DFT results

At the HSE06 level, ordered In0.2Ga0.4Al0.4As in Imm2 shows a theoretical smallest direct gap of 1.528 eV.

At the HISS+SOC level, TaWZr2C4 in P2/m shows a theoretical energy band gap of 0.00 eV.

At the rVV10 level, MnSnTaS6 in P3m1 shows an elastic modulus C13 of 15.72 GPa, an elastic modulus C33 of 41.47 GPa, an elastic modulus C44 of 10.58 GPa, a maximum local spin moment of 2.946 μ_B and a Poisson's ratio (Voigt–Reuss–Hill average) of 0.255.

According to PET-OMAD-S (machine-learned potential), ordered W0.5Mo0.5Pt in I4/mmm has an elastic modulus C44 of 184.8 GPa, a Poisson's ratio (Voigt–Reuss–Hill average) of 0.277, a polycrystalline P-wave velocity of 5.183 km/s, a transverse sound velocity vt of the polycrystalline aggregate of 2.881 km/s and a ΘD (elastic) of 387.8 K.

According to PBEsol, In2Al in C2/m (in the unit cell of In2Sn) has a lowest optical-branch frequency at the BZ center (negative for an imaginary mode) of 30.96 cm-1.

According to LDA, CaLa2InN in P4/mmm has a density of states within about 0.4 eV of the Fermi energy of 0.552 states/eV per atom.

According to MS-PBEl, Ta4Cr3 in I4/mmm has a density of states within about 0.2 eV of the Fermi energy of 1.141 states/eV per atom.

According to SG4, BaGeF4 in Amm2 has an E_form of -2.88 eV atom⁻¹.

At the HSE06 level, AuGaSe2 in P42/m (+2% biaxial strain parallel to (110), zero out-of-plane strain) shows a mean nearest-neighbour distance of 2.432 Å, a smallest first-neighbour distance of selenium of 2.422 Å and a longest Se–X distance (X = first-shell neighbor) of 2.455 Å.

According to HSE06+D3(BJ), La3YTeSe3At4 in Cm has an average volume per atom of 36.7 Å^3/atom.

According to DD-RSH-CAM, C2FNO in P-1 has a theoretical energy band gap of 10.12 eV.

According to PET-OMat-S (machine-learned potential), Sn5C3Ge2 in I-4m2 has an elastic modulus C44 of 46.86 GPa, a Poisson's ratio (Voigt–Reuss–Hill average) of 0.298, an empirically estimated Vickers hardness of 5.330 GPa, a polycrystalline P-wave velocity of 4.493 km/s, a transverse sound velocity vt of the polycrystalline aggregate of 2.410 km/s and a ΘD (elastic) of 289.6 K.

According to r2SCAN, CsSbTeO6 in P312 has a hole eff. mass (directional harmonic avg.) of 2.608 m_e.

At the HSE06 level, LaInSeS in Pm (in the unit cell of LaAlSeS) shows a theoretical smallest direct gap of 1.553 eV.

According to PET-OMat-S (machine-learned potential), Mo2Ru2CN in Pm has a GH of 125.4 GPa, a Young's modulus (Voigt–Reuss–Hill average) of 327.8 GPa, a Poisson's ratio (Voigt–Reuss–Hill average) of 0.307, a polycrystalline P-wave velocity of 6.704 km/s, a transverse sound velocity vt of the polycrystalline aggregate of 3.540 km/s and a ΘD (elastic) of 520.3 K.

According to PBEsol, ordered InAl0.5Ga0.5BSb3 in P1 has an average volume per atom of 26.3 Å^3/atom.

According to HSE03, Ta3NbAs4S4 in Pm has an average volume per atom of 17.7 Å^3/atom.

According to r2SCAN, SrGeTeO6 in P312 has a lowest optical-branch frequency at the BZ center (negative for an imaginary mode) of 126.4 cm-1, an average high-frequency dielectric constant of 3.223, a static refractive index n(0) averaged over directions of 1.795 and a birefringence (ne − no) of -0.155.

At the MACE-MPA-0 (machine-learned potential) level, TaZr2 in I4/mmm shows an E_form of 0.14 eV atom⁻¹.

According to MACE-MPA-0 (machine-learned potential), VRuCu2 in P4/mmm has an elastic modulus C44 of 120.7 GPa and a Poisson's ratio (Voigt–Reuss–Hill average) of 0.381.

At the LDA level, La2PdSi3 in Pmm2 shows a density of states within about 0.2 eV of the Fermi energy of 0.467 states/eV per atom.

At the PBEsol level, CaAl2SiSn in P3m1 shows an in-plane ρλ product of 28.90 10⁻¹⁶ Ω m², a ρ0 × λ (∥ c) of 83.11 10⁻¹⁶ Ω m², a Poisson's ratio (Voigt–Reuss–Hill average) of 0.305, a polycrystalline P-wave velocity of 5.025 km/s, a transverse sound velocity vt of the polycrystalline aggregate of 2.663 km/s and a ΘD (elastic) of 311.6 K.

According to r2SCAN, TaNb2Sb3 in Imm2 has a lowest optical-branch frequency at the BZ center (negative for an imaginary mode) of 42.28 cm-1.

At the r2SCAN level, HfIn3N4 in Pm-3m shows an average volume per atom of 12.8 Å^3/atom.